First-principles data

Compound, Space group, Case, Method, Remark, ΔE_sub [eV]
Cu₄Zr₃Si₂, "P31m, #157", "aluminum on the silicon site (Al_{Si}), 1/6 substitution", LDA, doubtful: it includes the strain energy of another functional's geometry, 1.2
NiTiSi₂, "Pmm2, #25", "indium on the silicon site (In_{Si}) (site 1 of 2), 1/16 substitution", PBE, -, 1.1
Sb2SSeTe, P-1, "P substituting for S, 1 in 6", PBEsol, -, 1.0
Pd₃SrO₄, "Pm3̄n, #223", "phosphorus on the oxygen site (P_{O}), 1/16 substitution", SevenNet-l3i5 (machine-learned potential), -, 2.4
SiGe, I-4m2, "In substituting for Si (next to 2 Ge and 2 Si), 1 in 15", PBEsol, -, 0.9
AlBaGe, "P6̄m2, #187", "zinc on the aluminum site (Zn_{Al}), (0001) biaxial strain ε∥ = +2.25% (ordered-cell indexing), 1 of 8 sublattice sites", PBE, -, -0.2
Ta₂LiKO₆, "R3, #146", "barium on the potassium site (Ba_{K}), 1/4 substitution", PBEsol, doubtful, -1.5
TiZrHf₂N₄, "P2/m, #10", "tin on the titanium site (Sn_{Ti}), 1/4 substitution", PET-OMAD-S (machine-learned potential), -, 6.1